First-principles data

- hydroxylated α-Al2O3(1-102) with 4.1 terminal and 4.1 bridging OH per nm², etch step *Al + *OH + HF(g) + NH3(g) → *Al-F + H2O(g) + NH3(g) (HF turning OH into H2O, with NH3 as the proton's relay), 1.22 nm² surface cell: RPBE//r2SCAN+rVV10 (remark: not checked against measurements; a barrierless path may exist; a better way to the gas may need less; a higher saddle may lie on the way; the saddle covers only a later part of the step) effective activation energy Ea,eff (largest rise from any state to any subsequent state, desorption included) 1.60 eV
- clean (100) surface of ZrN, etch step *Zr + *NH2 + HCl(g) → *Zr-Cl + NH3(g) (HCl turning NH2 into NH3; once the site has reacted with 2 HCl), 1.36 nm² surface cell: r2SCAN+rVV10 (remark: not checked against measurements; a barrierless path may exist; a better way to the gas may need less; a higher saddle may lie on the way; the saddle covers only a later part of the step) Ea,overall (largest rise from any state to a later one, incl. desorption) 1.54 eV
- chlorinated rutile TiO2(110) (2.6 terminal Cl/nm², 2.6 bridging Cl/nm²), etch step *TiCl2 + *O + HF(g) + H2O(g) → *TiCl2-F + *O-H + H2O(g), where F is shared with Ti (HF splitting its H-F bond over TiCl2 and O, with H2O as the proton's relay), before the step, one Ti at the site has bonded neighbors O at 1.83, 1.84, 1.96, 2.01 Å and Cl at 2.47, 2.50 Å, simulation cell area 1.15 nm²: rev-vdW-DF2//r2SCAN+rVV10 (remark: not checked against measurements; a barrierless path may exist; a higher saddle may lie on the way; includes the strain of a crowded layer; other bonds change too; sensitive to the slab's thickness; the barrier may be largely the molecule's release from another site; the saddle covers only a later part of the step) Ea,overall (largest rise from any state to a later one, incl. desorption) 1.48 eV
- inward diffusive transport of Cl at the mixed Al–Ni termination of NiAl(110), areal density 1.4 Cl nm⁻², inward hop from the lowest-energy on-surface site to the lowest-energy site between 2.15 and 4.3 Å deep: BEEF-vdW on rescaled rev-vdW-DF2 geometries (remark: not checked against measurements; the saddle leads to a state with a displaced host atom) Ea (overall, without ZPE) 6.80 eV
- α-AlF3 (01-12) surface with one additional AlF3 unit on it, ligand transfer F* + Ga(NMe2)3 → NMe2* + GaF(NMe2)2, which hands NMe2 to the added Al atom (originally bonded to 5 F), 1.92 nm² surface cell: HSE06-D3(BJ)//r2SCAN+rVV10 (remark: r2SCAN+rVV10 missed its lab check on barriers; a higher saddle may lie on the way; the product has a lower form; the saddle may be that of another motion) Ea,overall (largest rise from any state to a later one, incl. desorption) 2.77 eV
- inward diffusion of N at the Si-terminated PtSi(011) surface, axes b < a < c, 1.3 N atoms/nm², from its most stable site up to 2.37 Å deep to that 2.37 to 4.73 Å deep: rev-vdW-DF2 (remark: not checked against measurements; a whole plane shifted sideways, so it may depend on the slab's size) Ea (overall, without ZPE) 1.25 eV, barrier zero-point correction ΔZPE -0.03 eV, pre-exponential factor at 300 °C 9.1e+12 s⁻¹
- H migration toward the Si-terminated (10-12) face of TaSi2 from below, 10 H adatoms per cell (9.8 nm⁻²), the most weakly bound one resurfacing from its preferred site at most 2.15 Å deep to its preferred surface site while the rest remain adsorbed: r2SCAN+rVV10 on rescaled rev-vdW-DF2 geometries (remark: not checked against measurements; metastable, as a structure with another adatom moved lies lower) Ea (overall, without ZPE) 0.25 eV
- amorphous SiO2 surface bearing 1.4 free OH groups per square nanometer, etch step (*O)3Si(OH) + HF(g) + H2O(g) → (*O)2SiF(OH) + *OH + H2O(g) (HF breaking the Si-O back bond, with H2O as the proton's relay), reacting Si initially has O nearest neighbors at 1.62, 1.63, 1.65 and 1.66 Å and loses its bond to the one at 1.66 Å, 1.45 nm² cell: HSE06-D3(BJ)//r2SCAN+rVV10 with a ωB97M-V cluster correction (remark: r2SCAN+rVV10 missed its lab check on barriers; one patch of a glass that a learned potential made; one site of one small amorphous model; other bonds change too; the surface is metastable, as it has a lower form) effective activation energy Ea,eff (largest rise from any state to any subsequent state, desorption included) 0.67 eV
- outward hopping of O atoms at the stepped (211) facet of Rh, 4 O adatoms per cell (5.6 nm⁻²), the most weakly bound one resurfacing from its preferred site at most 2.15 Å deep to its preferred surface site while the rest remain adsorbed: BEEF-vdW on rescaled rev-vdW-DF2 geometries (remark: not checked against measurements) Ea (overall, without ZPE) 0.38 eV
- out-diffusion of B toward the Si/Ti-terminated C54 TiSi2(131) surface, a < b < c, areal density 1.4 B nm⁻², outward hop from the lowest-energy site no deeper than 2.15 Å to the lowest-energy on-surface site: rev-vdW-DF2 (remark: not checked against measurements; the saddle leads to a state with a displaced host atom) Ea (overall, without ZPE) 0.70 eV, barrier zero-point correction ΔZPE -0.02 eV, pre-exponential factor at 300 °C 7.5e+12 s⁻¹
- (0001) face of β-Si3N4 bearing 6.0 NH2 and 6.0 NH per 100 Å², reaction Ta-N-H* + AlCl3 → Ta-N-AlCl2* + HCl (next cycle's ligand exchange; following N-H* + TaCl5 → N-TaCl4* + HCl and then N-TaCl4* + NH3 → N-TaCl3(NH2)* + HCl and then N-TaCl3(NH2)* + NH3 → N-TaCl2(NH2)2* + HCl and then N-TaCl2(NH2)2* + NH3 → N-TaCl(NH2)3* + HCl and then N-TaCl(NH2)3* + NH3 → N-Ta(NH2)4* + HCl; the grafted Ta is bonded to one NH of the surface), 1.50 nm² supercell: rev-vdW-DF2//r2SCAN+rVV10 (remark: r2SCAN+rVV10 missed its lab check on barriers; a higher saddle may lie on the way; a lower path may exist; the path ends above the lowest product, and the step's own rise may be far lower) overall ΔE‡ including the desorption step (greatest rise from any state to any that follows it) 2.07 eV
- clean (110) surface of InP, etch step *PH2 + *PH → *P + PH3(g) (PH3 forming from PH2 and a neighbouring PH; once the site has reacted with 3 HF), 1.47 nm² surface cell: HSE06-D3(BJ)//r2SCAN+rVV10 (remark: not checked against measurements; a better way to the gas may need less; a higher saddle may lie on the way; the initial surface may have a lower form; the reference surface relaxed to a lower form; the saddle covers only a later part of the step) Ea,overall (largest rise from any state to a later one, incl. desorption) 2.20 eV